Relaxed structures from a DFT study of an O vacancy holding one H in amorphous In-Ge oxide (In:Ge = 5:1)

They can include metastable forms and reference structures, such as a clean host or a free molecule. Learned potentials proposed many of the starting structures, and made any amorphous part.

A periodic cell (Ge10HIn50O94, charge -1), relaxed in HSE06:
155
Lattice="12.6994 0 0 0 12.6994 0 0 0 12.6994" pbc="T T T"
In 6.155 3.271 0.064
O 5.191 11.099 0.132
In 8.592 9.193 0.174
In 9.457 2.976 0.293
O 1.312 8.344 0.271
O 4.181 4.016 0.437
In 0.177 10.334 0.373
O 12.169 6.128 0.617
O 12.342 12.555 0.584
O 9.48 7.289 0.791
O 7.235 0.136 0.945
In 3.339 1.819 0.949
O 6.763 5.827 0.988
O 1.616 3.3 1.296
In 11.506 8.009 1.339
In 3.396 11.078 1.273
Ge 6.391 11.383 1.345
In 12.3 4.133 1.361
O 3.73 9.043 1.368
O 7.665 2.844 1.548
O 10.127 4.436 1.815
O 7.445 10.019 1.762
Ge 11.355 0.419 1.889
O 11.009 2.127 1.922
In 5.072 6.874 1.915
In 8.542 5.757 2.07
O 9.889 12.171 2.087
O 2.889 0.169 2.225
In 3.083 4.529 2.174
O 1.443 10.42 2.223
O 3.011 6.577 2.372
In 1.959 8.346 2.457
In 8.294 0.775 2.594
O 4.589 2.339 2.608
O 5.383 11.48 2.792
O 12.69 7.681 3.124
H 10.181 9.316 3.066
In 6.391 3.396 3.331
O 4.96 4.984 3.25
O 8 7.276 3.293
O 12.175 12.542 3.338
O 5.393 8.196 3.481
In 1.48 11.971 3.568
In 10.146 3.331 3.703
O 12.246 4.051 3.664
In 6.693 9.798 3.794
In 9.906 10.846 3.783
In 4.697 0.675 3.855
O 6.823 1.382 3.935
O 8.222 4.313 3.862
O 7.952 11.585 3.949
O 2.307 4.205 4.168
O 9.72 1.321 4.3
O 10.41 7.066 4.659
Ge 12.024 7.806 4.729
O 2.276 8.909 4.693
Ge 0.823 3.495 4.761
O 3.401 11.964 4.76
O 0.736 1.741 4.864
Ge 8.656 7.383 4.865
In 4.141 8.202 5.118
In 4.082 4.572 5.195
In 11.629 0.566 5.326
O 8.111 9.014 5.294
O 11.962 9.458 5.271
In 7.898 0.305 5.536
O 3.631 1.94 5.491
O 6.027 3.639 5.534
O 5.326 9.922 5.57
O 0.724 11.881 5.589
O 10.348 11.642 5.656
O 10.156 3.831 5.762
O 5.557 0.127 5.936
O 4.417 6.443 6.04
O 0.038 6.848 5.984
O 8.302 6.235 6.119
In 2.158 0.642 6.206
In 8.076 4.046 6.164
Ge 4.528 11.391 6.245
In 11.452 5.241 6.306
In 1.314 9.884 6.278
O 0.565 4.072 6.408
O 8.124 1.938 6.841
In 5.176 2.251 6.852
In 10.753 10.096 6.982
O 7.852 11.563 7.003
O 2.862 11.268 7.058
O 3.939 4.074 7.286
In 7.132 9.602 7.284
O 11.574 1.22 7.383
In 5.498 5.923 7.736
O 0.003 9.345 7.838
O 1.596 1.659 7.902
O 10.654 6.318 7.879
O 6.646 7.672 7.865
O 2.957 8.583 7.853
O 9.292 8.954 7.917
O 5.217 11.005 7.899
O 7.161 4.732 8.044
In 2.093 3.878 8.22
In 8.604 6.907 8.162
In 9.612 1.639 8.312
O 1.485 6.087 8.411
O 5.657 1.52 8.638
In 12.35 7.224 8.571
In 6.813 12.387 8.617
Ge 0.007 1.602 8.765
O 9.591 3.645 8.928
Ge 2.763 7.21 8.92
O 11.012 10.926 8.926
In 3.418 10.444 8.964
O 4.169 6.222 9.313
O 7.295 10.231 9.306
O 0.362 3.316 9.362
O 8.707 0.21 9.499
Ge 12.47 10.141 9.699
O 1.402 10.841 9.702
O 11.159 1.693 9.826
In 9.26 10.231 9.906
O 3.356 12.43 9.914
In 7.883 4.168 10.019
O 3.204 3.221 10.109
O 0.525 0.525 10.179
O 8.215 6.357 10.21
O 12.355 8.47 10.232
In 11.172 3.911 10.317
In 4.535 1.37 10.384
O 11.737 5.97 10.424
O 2.207 7.679 10.5
O 4.305 9.53 10.563
O 6.137 12.474 10.607
Ge 1.923 12.331 10.904
O 6.031 4.703 11.047
In 6.14 10.356 11.036
In 3.876 5.02 11.23
O 9.746 8.672 11.193
O 11.91 10.94 11.265
In 11.427 0.299 11.396
O 7.685 2.567 11.444
In 9.989 6.635 11.446
In 7.938 0.412 11.533
In 1.403 3.069 11.475
O 9.55 4.545 11.632
O 1.841 5.089 11.604
In 6.548 6.646 11.683
In 0.635 6.764 11.659
O 8.344 10.982 11.741
O 2.221 1.184 11.937
O 6.792 8.599 12.034
O 12.095 3.194 12.124
In 3.332 8.52 12.075
O 2.039 11.184 12.267
O 9.785 1.018 12.391
O 4.977 1.613 12.356
O 4.514 6.794 12.381

A periodic cell (Ge10HIn50O94, charge +1), relaxed in r2SCAN:
155
Lattice="12.6994 0 0 0 12.6994 0 0 0 12.6994" pbc="T T T"
In 9.43 2.941 0.144
O 5.202 10.959 0.107
In 6.213 3.469 0.223
In 0.218 10.501 0.293
In 8.671 9.199 0.363
O 4.124 4.131 0.544
O 12.393 12.672 0.547
O 0.191 8.386 0.671
O 6.872 5.58 0.919
O 9.609 7.254 0.913
O 7.157 0.181 0.98
In 3.528 1.99 1.056
O 1.617 3.068 1.133
O 0.358 5.722 1.142
O 3.218 9.159 1.131
In 3.36 11.202 1.194
In 12.302 3.776 1.326
Ge 6.38 11.373 1.338
O 7.877 2.907 1.621
In 2.427 4.986 1.613
Ge 11.324 0.512 1.814
O 10.87 2.24 1.783
In 11.494 6.925 1.821
O 7.441 10.025 1.815
O 10.48 4.891 2.036
In 5.16 6.639 2.039
O 9.857 12.287 1.968
O 2.96 0.264 2.211
In 8.541 5.657 2.164
O 1.237 10.553 2.231
O 3.026 6.748 2.473
In 1.778 8.471 2.534
In 8.321 0.883 2.571
O 4.954 2.271 2.568
O 5.336 11.465 2.767
O 12.24 0.12 3.239
O 7.743 7.148 3.344
O 5.262 8.339 3.269
O 5.266 5.04 3.357
O 0.075 7.434 3.408
In 9.838 10.637 3.389
In 6.555 3.395 3.469
In 1.517 12.181 3.52
O 12.382 3.842 3.592
In 10.313 3.428 3.849
O 2.441 4.171 3.812
In 6.656 9.804 3.824
In 4.884 0.676 3.874
O 8.413 4.322 3.944
O 7.96 11.53 3.907
O 6.98 1.369 4.069
O 10.275 7.304 4.193
O 9.834 1.393 4.284
H 11.894 9.875 4.487
Ge 1.057 3.467 4.615
O 2.246 9.003 4.683
O 0.964 1.716 4.835
Ge 8.575 7.344 4.845
O 3.511 12.063 4.8
Ge 11.863 7.608 4.879
In 4.086 8.136 4.946
In 4.119 4.501 5.06
In 11.684 0.558 5.249
O 12.011 9.349 5.302
O 8.028 8.945 5.38
O 10.349 11.629 5.416
In 8.184 0.187 5.504
O 3.822 2.051 5.457
O 0.792 11.904 5.513
O 6.201 3.691 5.618
O 5.292 9.873 5.585
O 10.328 3.776 5.953
O 4.339 6.424 5.963
O 5.722 0.088 6.072
O 8.595 6.181 6.132
In 2.296 0.715 6.203
O 0.953 4.184 6.234
Ge 4.595 11.409 6.247
In 8.231 4.005 6.297
O 12.262 6.779 6.324
In 1.4 9.995 6.332
O 8.158 1.784 6.893
In 5.35 2.276 6.885
In 11.759 4.75 7.01
In 10.185 10.366 7.01
O 8.128 11.357 7.035
O 2.963 11.359 7.098
O 11.62 1.189 7.28
O 4.069 4.122 7.287
In 6.924 9.531 7.327
In 5.395 5.885 7.71
O 6.666 7.574 7.835
O 9.93 8.481 7.818
O 0.009 9.575 7.783
O 1.669 1.767 7.877
O 5.349 10.946 7.919
O 2.826 8.666 7.993
O 7.207 4.814 8.071
In 2.168 4.03 8.182
In 8.626 6.788 8.174
In 9.657 1.548 8.335
In 11.92 7.597 8.359
O 10.732 5.863 8.485
Ge 0.03 1.722 8.62
O 1.389 6.141 8.571
In 6.906 12.394 8.56
O 5.782 1.573 8.718
O 0.043 3.584 8.777
O 9.501 3.537 8.948
O 10.953 11.043 8.88
In 3.45 10.486 8.992
Ge 2.619 7.288 9.068
O 7.588 10.084 9.297
O 4.095 6.316 9.365
O 8.757 0.112 9.573
Ge 12.489 10.255 9.563
O 1.38 11.064 9.619
O 11.233 1.733 9.709
O 3.459 12.45 9.848
In 7.837 4.137 10.024
O 3.056 3.348 10.081
O 12.392 8.576 10.139
O 0.706 0.88 10.226
In 11.155 4.117 10.22
In 9.428 10.516 10.202
O 8.225 6.398 10.25
O 4.573 9.465 10.376
In 4.642 1.343 10.469
O 6.181 12.412 10.571
O 2.273 7.823 10.754
Ge 2.01 12.459 10.837
O 6.006 4.712 11.022
O 11.766 6.008 11.012
In 6.355 10.312 11
In 3.905 5.05 11.204
O 11.869 11.051 11.206
In 11.562 0.506 11.351
O 9.852 8.83 11.39
O 7.677 2.599 11.511
In 9.931 6.769 11.467
In 7.878 0.454 11.6
In 1.512 3.028 11.566
O 9.536 4.593 11.651
In 6.628 6.621 11.699
In 0.692 6.902 11.822
O 2.565 1.183 11.906
O 12.135 3.085 11.937
O 1.949 5.178 11.878
O 8.279 11.024 11.911
In 3.805 8.575 12.008
O 6.868 8.564 12.15
O 2.05 11.236 12.164
O 9.81 0.99 12.297
O 5.143 1.78 12.382
O 4.641 6.764 12.525

A periodic cell (Ge10HIn50O94, charge +1), relaxed in HSE06:
155
Lattice="12.6994 0 0 0 12.6994 0 0 0 12.6994" pbc="T T T"
In 9.408 2.881 0.143
O 5.254 10.978 0.131
In 6.223 3.449 0.194
In 0.253 10.473 0.31
In 8.681 9.17 0.355
O 4.158 4.096 0.538
O 12.378 12.64 0.53
O 0.193 8.351 0.652
O 6.879 5.571 0.922
O 9.625 7.23 0.904
O 7.244 0.168 0.965
In 3.546 1.969 1.076
O 0.33 5.695 1.143
O 3.174 9.182 1.094
In 3.4 11.203 1.123
O 1.651 3.063 1.158
In 12.319 3.756 1.356
Ge 6.433 11.394 1.351
O 7.863 2.905 1.61
In 2.451 4.981 1.575
O 10.883 2.242 1.731
Ge 11.366 0.527 1.811
In 11.489 6.905 1.827
O 7.474 10.029 1.807
O 9.899 12.323 2.005
O 10.483 4.902 2.11
In 5.18 6.63 2.053
O 2.945 0.207 2.155
In 8.542 5.62 2.16
O 1.171 10.497 2.261
O 3.03 6.745 2.418
In 1.777 8.451 2.533
In 8.355 0.895 2.585
O 4.922 2.229 2.626
O 5.399 11.486 2.778
O 12.323 0.215 3.222
O 7.754 7.112 3.319
O 5.272 8.335 3.262
O 5.261 5.026 3.351
O 0.065 7.406 3.401
In 9.846 10.64 3.382
In 6.531 3.373 3.469
In 1.545 12.129 3.498
O 12.391 3.826 3.599
In 6.65 9.832 3.811
In 4.92 0.657 3.937
In 10.322 3.474 3.888
O 2.442 4.195 3.874
O 8.384 4.29 3.948
O 7.991 11.541 3.917
O 7.012 1.368 4.066
O 10.26 7.337 4.229
O 9.881 1.441 4.273
H 11.955 9.874 4.383
Ge 1.047 3.505 4.66
O 2.255 8.983 4.692
Ge 8.549 7.35 4.826
O 3.51 12.046 4.782
O 0.935 1.771 4.923
Ge 11.859 7.639 4.862
In 4.105 8.157 4.942
In 4.13 4.544 5.073
In 11.711 0.603 5.231
O 12.061 9.379 5.212
O 7.959 8.931 5.342
O 10.371 11.689 5.428
In 8.211 0.204 5.509
O 3.806 2.004 5.519
O 0.814 11.923 5.483
O 6.166 3.667 5.615
O 5.286 9.877 5.568
O 10.312 3.869 5.967
O 4.39 6.457 5.959
O 5.713 0.068 6.052
O 8.526 6.207 6.122
In 2.275 0.716 6.213
Ge 4.586 11.4 6.236
In 8.2 4.024 6.261
O 0.908 4.245 6.258
O 12.238 6.856 6.337
In 1.38 10.013 6.308
O 8.2 1.828 6.86
In 5.303 2.306 6.924
O 8.135 11.37 7.03
In 11.734 4.808 7.06
In 10.247 10.492 7.054
O 2.959 11.338 7.082
O 11.603 1.179 7.295
O 4.057 4.154 7.284
In 6.954 9.534 7.297
In 5.391 5.911 7.729
O 12.588 9.724 7.706
O 1.64 1.776 7.889
O 6.667 7.594 7.862
O 9.812 8.622 7.86
O 5.343 10.927 7.897
O 2.752 8.66 8.035
O 7.197 4.811 8.071
In 2.145 4.032 8.176
In 8.595 6.782 8.172
In 9.65 1.598 8.339
In 11.773 7.725 8.284
O 10.651 5.979 8.431
Ge 0.005 1.728 8.625
O 1.447 6.067 8.564
In 6.891 12.371 8.553
O 5.735 1.526 8.716
O 12.686 3.585 8.767
O 9.541 3.571 9.002
In 3.447 10.466 8.979
O 10.913 11.091 8.98
Ge 2.599 7.258 9.08
O 7.526 10.096 9.287
O 4.12 6.362 9.392
O 8.698 0.184 9.517
Ge 12.485 10.285 9.565
O 1.386 11.05 9.606
O 11.229 1.712 9.735
O 3.458 12.425 9.842
In 7.848 4.138 10.026
O 12.394 8.588 10.03
O 2.997 3.425 10.081
O 0.682 0.832 10.216
In 9.381 10.341 10.153
In 11.184 4.05 10.293
O 8.228 6.359 10.272
O 4.523 9.496 10.432
In 4.687 1.244 10.512
O 6.199 12.377 10.58
O 2.227 7.769 10.765
Ge 2.005 12.459 10.819
O 6.016 4.705 11.027
O 11.771 5.988 10.97
In 6.337 10.287 11.018
In 3.922 5.045 11.196
O 11.93 10.993 11.233
In 11.55 0.404 11.319
O 9.856 8.755 11.386
O 7.678 2.58 11.491
In 9.938 6.705 11.475
In 7.924 0.412 11.555
In 1.553 3.035 11.596
O 9.574 4.555 11.709
In 6.638 6.603 11.719
O 2.595 1.192 11.864
In 0.678 6.834 11.853
O 8.314 10.976 11.862
O 12.209 3.115 11.957
O 2.011 5.194 11.979
In 3.751 8.511 11.998
O 6.9 8.545 12.125
O 2.046 11.26 12.157
O 9.826 0.965 12.251
O 5.152 1.747 12.407
O 4.663 6.76 12.535

A periodic cell (Ge10HIn50O94, charge +1), relaxed in r2SCAN:
155
Lattice="12.6994 0 0 0 12.6994 0 0 0 12.6994" pbc="T T T"
In 6.139 3.635 0.059
In 9.41 3.014 0.209
O 5.305 11.276 0.184
O 1.229 8.518 0.28
In 8.566 9.159 0.252
In 0.472 10.537 0.374
O 4.031 4.153 0.472
O 6.662 5.778 0.729
O 9.385 7.146 0.821
O 12.475 12.645 0.751
In 3.55 1.949 1.047
O 7.365 0.314 1.119
O 1.658 2.974 1.169
O 0.335 5.476 1.305
O 3.681 9.166 1.348
In 3.554 11.194 1.363
Ge 6.554 11.488 1.365
O 7.724 3.363 1.485
In 12.341 3.49 1.485
In 2.409 4.895 1.708
In 11.302 6.568 1.712
O 10.341 4.542 1.825
O 7.579 10.105 1.835
In 8.364 5.454 1.92
O 10.851 1.932 2.039
In 5.138 6.718 1.956
Ge 11.401 0.234 2.081
O 2.986 0.243 2.301
O 1.405 10.525 2.254
O 10.072 11.773 2.27
In 1.939 8.447 2.45
O 3.045 6.682 2.473
O 4.835 2.272 2.659
In 8.521 0.547 2.801
O 5.498 11.512 2.809
O 12.579 7.904 2.853
O 5.201 5.017 3.232
O 7.631 6.864 3.197
In 6.501 3.35 3.385
O 5.354 8.277 3.353
O 12.3 12.561 3.504
O 12.297 3.737 3.711
In 1.611 12.023 3.679
O 10.348 6.953 3.799
In 6.66 9.824 3.78
In 4.82 0.667 3.927
In 10.226 3.223 3.857
O 2.325 4.134 3.932
O 7.019 1.367 4.007
O 8.383 4.172 3.967
In 9.858 10.619 4.131
O 8 11.549 4.092
O 9.827 1.19 4.44
Ge 11.834 7.779 4.435
Ge 8.671 7.218 4.505
O 2.26 8.957 4.656
O 8.459 8.971 4.737
Ge 0.981 3.378 4.763
O 3.53 11.892 4.777
O 0.902 1.629 4.979
In 4.101 4.571 4.971
In 4.144 8.182 4.994
O 11.354 9.373 4.955
In 11.735 0.47 5.48
O 3.681 1.914 5.518
O 6.086 3.682 5.562
O 12.555 6.801 5.634
O 5.411 9.866 5.597
In 7.97 0.305 5.675
O 0.798 11.764 5.699
O 10.274 3.71 5.921
O 8.661 6.259 5.948
O 4.292 6.429 5.944
O 10.364 11.65 5.894
O 5.645 0.12 5.999
In 8.168 4.034 6.19
In 2.258 0.591 6.346
Ge 4.63 11.363 6.261
O 0.743 4.081 6.381
In 11.578 5.148 6.41
In 1.487 9.821 6.394
In 5.209 2.322 6.882
O 8.131 1.938 6.972
In 10.762 10.012 7.089
O 2.968 11.308 7.104
O 7.891 11.535 7.118
O 3.982 4.131 7.218
In 7.095 9.612 7.45
O 11.641 1.233 7.454
In 5.428 5.877 7.611
O 6.632 7.623 7.635
O 12.632 9.161 7.576
O 9.197 8.925 7.846
O 10.72 6.276 7.919
O 2.883 8.678 7.87
O 5.3 10.957 7.934
O 1.662 1.682 7.992
O 7.271 4.891 7.969
In 8.608 6.879 8.024
In 2.135 3.925 8.184
O 1.46 6.147 8.35
In 9.653 1.613 8.387
In 12.341 7.282 8.649
O 5.691 1.615 8.692
In 6.8 12.454 8.66
Ge 0.057 1.648 8.822
O 9.607 3.657 8.939
Ge 2.721 7.264 8.914
In 3.467 10.489 9.004
O 11.065 10.921 9.024
O 4.163 6.314 9.249
O 0.378 3.389 9.372
O 7.323 10.227 9.438
O 8.756 0.128 9.606
O 1.377 10.911 9.718
O 3.427 12.495 9.792
O 11.186 1.719 9.859
In 7.899 4.257 9.978
Ge 12.441 10.274 9.952
O 3.187 3.348 10.09
In 9.245 10.545 10.079
O 8.234 6.459 10.162
O 0.609 0.647 10.314
In 11.201 3.965 10.307
O 12.355 8.572 10.269
In 4.558 1.476 10.464
O 11.792 6.019 10.475
O 2.176 7.679 10.527
O 4.35 9.545 10.57
O 6.116 12.561 10.641
O 5.979 4.798 10.877
Ge 2.068 12.434 10.881
In 6.147 10.426 11.125
In 3.819 5.136 11.177
O 9.765 8.868 11.289
O 7.738 2.694 11.449
In 9.981 6.8 11.376
In 1.487 3.057 11.505
In 6.46 6.771 11.513
O 11.921 11.064 11.486
In 7.873 0.531 11.614
In 11.573 0.624 11.621
O 9.66 4.652 11.648
O 1.8 5.138 11.767
In 0.592 6.842 11.789
O 2.562 1.233 11.856
O 8.206 11.08 11.934
O 12.097 2.893 12.111
In 3.313 8.612 12.081
O 6.733 8.647 12.145
O 2.26 11.272 12.231
O 4.44 6.856 12.338
O 5.183 1.833 12.393
O 9.754 1.012 12.49
H 11.656 7.332 12.692

A periodic cell (Ge10HIn50O94, charge +1), relaxed in HSE06:
155
Lattice="12.6994 0 0 0 12.6994 0 0 0 12.6994" pbc="T T T"
In 6.122 3.643 0.028
In 9.369 3.039 0.222
In 8.582 9.156 0.231
O 5.345 11.275 0.175
O 1.241 8.544 0.25
O 4.046 4.169 0.442
In 0.498 10.562 0.392
O 6.651 5.807 0.73
O 9.395 7.139 0.8
O 12.454 12.641 0.766
O 7.428 0.295 1.118
In 3.544 1.972 1.065
O 1.674 2.992 1.156
O 3.654 9.206 1.335
In 3.591 11.217 1.336
Ge 6.593 11.487 1.349
O 0.273 5.401 1.425
O 7.673 3.396 1.466
In 12.341 3.436 1.537
In 2.357 4.967 1.537
In 11.289 6.534 1.698
O 10.293 4.508 1.821
O 7.605 10.1 1.815
In 8.352 5.449 1.905
In 5.152 6.68 1.994
Ge 11.43 0.229 2.129
O 10.851 1.907 2.057
O 2.988 0.226 2.287
O 1.372 10.507 2.277
O 10.12 11.762 2.338
O 3.044 6.683 2.392
In 1.936 8.449 2.435
O 4.821 2.242 2.681
In 8.54 0.505 2.827
O 12.574 7.885 2.83
O 5.536 11.513 2.784
O 7.619 6.812 3.204
O 5.206 4.999 3.25
O 5.355 8.279 3.335
In 6.483 3.324 3.386
O 12.381 12.636 3.524
In 1.651 11.983 3.691
O 12.27 3.672 3.755
O 10.331 6.942 3.768
In 6.661 9.826 3.756
In 4.814 0.641 3.938
In 10.204 3.192 3.887
O 7.028 1.348 3.988
O 2.301 4.12 4.005
O 8.358 4.114 3.981
O 8.009 11.533 4.111
In 9.85 10.597 4.169
Ge 11.82 7.756 4.399
O 9.836 1.162 4.457
Ge 8.667 7.202 4.488
O 2.28 8.925 4.659
O 8.446 8.949 4.684
O 3.57 11.81 4.737
Ge 0.957 3.382 4.822
O 11.331 9.333 4.938
In 4.079 4.598 4.963
In 4.172 8.2 4.989
O 0.87 1.647 5.094
In 11.745 0.46 5.501
O 3.655 1.809 5.555
O 6.046 3.645 5.564
O 12.518 6.759 5.588
O 5.436 9.857 5.595
In 7.929 0.318 5.675
O 0.826 11.742 5.697
O 10.233 3.718 5.933
O 8.647 6.257 5.934
O 4.335 6.447 5.923
O 10.417 11.614 5.905
O 5.649 0.102 5.974
In 8.13 4.015 6.182
Ge 4.641 11.354 6.244
In 2.218 0.575 6.402
O 0.688 4.098 6.429
In 11.53 5.149 6.403
In 1.513 9.809 6.382
In 5.138 2.333 6.894
O 8.142 1.929 6.98
In 10.791 9.985 7.093
O 2.985 11.314 7.093
O 7.878 11.552 7.111
O 3.932 4.139 7.19
O 11.638 1.214 7.488
O 12.648 9.123 7.518
In 7.105 9.627 7.456
In 5.438 5.898 7.596
O 6.643 7.639 7.643
O 9.193 8.927 7.796
O 10.71 6.304 7.9
O 2.892 8.701 7.872
O 5.303 10.96 7.924
O 1.647 1.689 8.034
O 7.255 4.892 7.955
In 8.605 6.891 8.003
In 2.102 3.941 8.186
In 9.66 1.626 8.393
O 1.459 6.178 8.357
In 12.338 7.285 8.609
O 5.637 1.595 8.682
In 6.805 12.467 8.654
Ge 0.044 1.654 8.853
Ge 2.732 7.282 8.895
O 9.604 3.654 8.966
In 3.474 10.511 9.001
O 11.078 10.862 9.042
O 4.166 6.327 9.211
O 0.368 3.393 9.404
O 7.345 10.249 9.432
O 8.757 0.142 9.593
O 1.386 10.903 9.739
O 3.417 12.504 9.797
O 11.182 1.733 9.882
In 7.898 4.271 9.97
Ge 12.456 10.279 9.994
O 3.136 3.45 10.099
O 8.243 6.455 10.147
In 9.257 10.548 10.086
O 12.402 8.563 10.237
O 0.576 0.609 10.313
In 11.196 3.961 10.328
In 4.568 1.448 10.482
O 11.784 6.023 10.454
O 2.223 7.677 10.518
O 4.341 9.604 10.59
O 6.143 12.573 10.637
O 5.988 4.819 10.873
Ge 2.059 12.461 10.883
In 6.165 10.436 11.11
In 3.819 5.183 11.164
O 9.782 8.86 11.278
O 7.717 2.706 11.44
In 9.979 6.791 11.361
In 1.496 3.119 11.524
In 6.475 6.776 11.521
O 11.937 11.052 11.515
In 7.905 0.539 11.596
In 11.593 0.676 11.662
O 9.668 4.652 11.651
In 0.583 6.934 11.703
O 2.557 1.281 11.813
O 1.81 5.222 11.906
O 8.234 11.087 11.921
O 12.133 2.899 12.131
In 3.334 8.619 12.081
O 6.774 8.657 12.091
O 4.459 6.879 12.294
O 2.256 11.335 12.25
O 5.157 1.84 12.4
O 9.757 1.069 12.467
H 11.684 7.293 12.69

A periodic cell (Ge10HIn50O94, charge +1), relaxed in r2SCAN:
155
Lattice="12.6994 0 0 0 12.6994 0 0 0 12.6994" pbc="T T T"
In 9.428 2.879 0.134
O 5.269 10.877 0.133
In 6.25 3.456 0.175
In 8.732 9.205 0.275
In 0.275 10.443 0.263
O 12.394 12.613 0.524
O 4.161 4.122 0.55
O 0.188 8.37 0.719
O 7.238 0.154 0.929
O 6.878 5.554 0.87
O 9.636 7.242 0.879
In 3.541 2.021 1.071
In 3.506 11.337 1.131
O 1.623 3.054 1.158
O 0.302 5.721 1.173
O 2.929 9.374 1.167
Ge 6.468 11.363 1.334
In 12.298 3.752 1.358
O 7.869 2.895 1.606
In 2.434 4.979 1.599
Ge 11.319 0.477 1.774
O 10.854 2.21 1.76
O 7.503 10.001 1.785
In 11.442 6.907 1.929
In 5.22 6.616 2.036
O 9.887 12.215 1.999
O 2.829 0.27 2.111
O 10.473 4.866 2.085
In 8.534 5.596 2.109
O 3.051 6.77 2.363
O 0.807 10.482 2.502
In 8.345 0.828 2.585
In 1.739 8.389 2.602
O 4.875 2.244 2.654
O 5.344 11.521 2.703
H 12.648 10.391 2.962
O 12.228 0.16 3.233
O 5.253 8.363 3.198
O 5.246 5.019 3.334
O 7.723 7.076 3.288
In 6.53 3.367 3.447
O 0.071 7.394 3.474
In 9.913 10.626 3.549
O 12.372 3.785 3.602
In 1.519 12.351 3.575
In 10.286 3.419 3.843
O 2.418 4.218 3.828
In 6.669 9.812 3.786
O 8.376 4.301 3.939
O 7.976 11.536 3.887
In 4.898 0.675 3.97
O 6.991 1.358 4.06
O 10.287 7.278 4.178
O 9.822 1.389 4.278
Ge 1.058 3.461 4.626
O 2.252 8.966 4.663
O 3.41 12.086 4.736
O 1.007 1.698 4.818
Ge 8.57 7.31 4.776
Ge 11.848 7.698 4.937
In 4.126 8.157 4.924
In 4.112 4.506 5.063
In 11.644 0.578 5.254
O 8.027 8.927 5.256
O 11.919 9.404 5.283
In 8.186 0.199 5.524
O 3.758 2.079 5.543
O 5.275 9.896 5.495
O 10.288 11.682 5.52
O 6.139 3.679 5.592
O 0.717 11.949 5.556
O 10.28 3.765 5.934
O 4.359 6.44 5.932
O 5.585 0.098 6.029
O 8.587 6.202 6.114
In 1.268 9.99 6.208
Ge 4.556 11.359 6.25
In 2.282 0.692 6.269
In 8.177 4.023 6.252
O 0.904 4.153 6.253
O 12.268 6.766 6.337
O 8.118 1.863 6.864
In 5.314 2.317 6.935
In 10.65 10.217 6.935
In 11.674 4.761 6.981
O 2.891 11.287 7.035
O 7.948 11.468 7.008
O 11.584 1.239 7.28
O 4.046 4.177 7.31
In 7.14 9.529 7.271
In 5.394 5.926 7.703
O 6.668 7.595 7.813
O 12.671 9.483 7.79
O 1.631 1.764 7.917
O 9.433 8.843 7.927
O 5.277 10.903 7.882
O 7.174 4.794 8.043
O 2.81 8.632 8.074
In 2.139 3.998 8.171
In 8.639 6.829 8.164
In 9.611 1.583 8.311
O 10.695 6.016 8.406
In 12.285 7.371 8.498
Ge 12.682 1.735 8.633
In 6.829 12.36 8.569
O 5.74 1.565 8.746
O 1.431 6.169 8.65
O -0.001 3.603 8.771
O 9.542 3.593 8.937
O 11.012 11.047 8.9
In 3.443 10.466 8.971
Ge 2.692 7.302 9.187
O 7.4 10.167 9.274
O 4.153 6.326 9.427
O 8.719 0.142 9.507
Ge 12.499 10.221 9.605
O 1.379 11.044 9.614
O 11.197 1.72 9.735
O 3.441 12.45 9.802
In 9.341 10.273 9.933
In 7.826 4.128 9.979
O 2.992 3.414 10.082
O 0.666 0.857 10.246
O 8.23 6.34 10.236
O 12.482 8.55 10.182
In 11.165 4.045 10.272
In 4.653 1.291 10.523
O 4.462 9.492 10.488
O 6.156 12.4 10.612
Ge 2.002 12.464 10.808
O 11.821 6.008 10.859
O 2.285 7.747 10.877
O 5.998 4.695 11.013
In 6.31 10.281 11.011
In 3.901 5.052 11.23
O 11.913 10.965 11.23
In 11.513 0.355 11.293
O 9.862 8.744 11.272
In 9.961 6.704 11.442
In 7.943 0.386 11.526
O 7.711 2.574 11.463
In 1.511 3.015 11.583
O 9.589 4.571 11.701
In 6.621 6.62 11.663
O 8.347 10.959 11.776
O 2.626 1.2 11.851
In 0.664 6.841 11.919
O 12.159 3.112 11.97
O 1.971 5.163 11.989
O 6.917 8.546 12.114
In 3.738 8.603 12.151
O 2.063 11.292 12.184
O 9.836 0.93 12.305
O 5.169 1.746 12.439
O 4.658 6.812 12.563
